compound; symmetry; case; functional; calculated band gap [eV]
CdSe; -; (10-10) film, about 11 Å thick; WC; 1.24
Au₂S₃; #43; (0 1 0) face, 10.6 Å thin film; WC; 0.31